First-principles data

| compound | symmetry | theory | result |
|---|---|---|---|
| Fe₂MoO₆ | Pbcn, no. 60 | r2SCAN+U | gain of a spin spiral over the lowest collinear order 0.0 meV per magnetic atom; twist of the spin spiral 0 ° per nm; angle from collinear of the spiral's nearest spins that turn 0.00 ° |
| MnFeAl₂ | Pmmm, no. 47 | r²SCAN | gain of a spin spiral over the lowest collinear order 0.0 meV per magnetic atom; twist of the spin spiral 0 ° per nm; angle from collinear of the spiral's nearest spins that turn 0.00 °; share of a twist's cost that competing couplings take away 55 % |
| Cr3IrS6 | R-3 | r²SCAN | gain of a spin spiral over the lowest collinear order 0.0 meV per magnetic atom; twist of the spin spiral 0 ° per nm; angle from collinear of the spiral's nearest spins that turn 0.00 °; share of a twist's cost that competing couplings take away 0.00 % |
| FeAlO3 | C2/m | r2SCAN+U | gain of a spin spiral over the lowest collinear order 0.0 meV per magnetic atom; angle from collinear of the spiral's nearest spins that turn 0.00 °; twist of the spin spiral 0 ° per nm |